Li2BaPt3 (space group P6/mmm) by r2SCAN meta-GGA -> net magnetic moment μ 0.00 μB per atom